r²SCAN run on (001) Sr3MgIn surface (No. 63), 5.8 Å film finished: work function φ = 2.69 eV
PBEsol run on In6GaBi2 (C2/m), (100) surface, 9.2 Å film finished: work function φ = 4.05 eV
HSE06 run on (010) CuGe2As3 surface (No. 9), 5.9 Å film finished: work function φ = 5.09 eV
TASK run on (001) V2Pd5 surface (No. 15), 3.5 Å film (remark: doubtful) finished: work function φ = 3.56 eV
MS0 run on (101) MoSi2-type Au2Al surface (No. 139), 12.4 Å film finished: work function φ = 4.77 eV
PBEsol run on Ti6SnSb2, slab cut parallel to the (10-10) plane, about 12 Å thick (on the ordered crystal's own axes) finished: work function φ = 3.94 eV
WC run on (110) MoNi2Al surface (No. 123), 3.8 Å film finished: work function φ = 4.23 eV
mBEEF run on (0001) Mg3Zr4 surface (No. 176), 12.4 Å film finished: work function φ = 4.01 eV
PBEsol run on (100) Zr2CoNi surface (No. 11), 9.8 Å film finished: work function φ = 3.72 eV
TM run on (100) BaAu2InSn surface (No. 119), 4.6 Å film finished: work function φ = 3.59 eV
PBEsol+SOC run on (0001) Co2Si3 surface (No. 164), 13.9 Å film finished: work function φ = 4.68 eV
WC run on Si2Te, neutral Si vacancy (next to 2 Si and 2 Te) in a sheet, 24-atom cell (remark: doubtful) finished: work function φ = 3.95 eV
HSE06 run on (001) HfTiBi surface (No. 62), 9.1 Å film finished: work function φ = 3.95 eV
HSE06 run on (10-11) ScInO surface (No. 166), 5.9 Å film (remark: doubtful) finished: work function φ = 3.51 eV
PBEsol run on (010) LaAuZn2Si surface (No. 44), 12.7 Å film finished: work function φ = 3.79 eV
mBEEF run on InSbSe3, V_Sb (q = 0) center in a sheet, 20-atom cell (remark: doubtful) finished: work function φ = 5.99 eV